{"compound": "orthorhombic CsCuZn2Se3", "space_group": "Ama2", "method": "hybrid DFT (HSE06)", "energy of formation [eV per atom]": -0.84}
{"compound": "RbFePdF6", "space_group": "F-43m", "method": "r2SCAN+U", "largest atomic moment [μB]": 4.02, "magnetisation [T]": 0.25, "lead of parallel spins over the best other order [meV per magnetic atom]": 69}